Simulation summary

| Crystal | Symmetry | Theory | Remark | ΔEf [eV per atom] |
|---|---|---|---|---|
| hexagonal Ti₆Ge₂Si | P6̄2m | optPBE-vdW | - | -0.63 |
| hexagonal BaCuSb | P6̄m2 | r2SCAN meta-GGA | - | -0.83 |
| ZrPdNiSi2 | I-4m2 | DFT (PBEsol) | - | -0.86 |
| triclinic Ga₆N₂P₂SbAs | P1 | r²SCAN+SOC | doubtful: it includes the strain energy of another functional's geometry | -0.28 |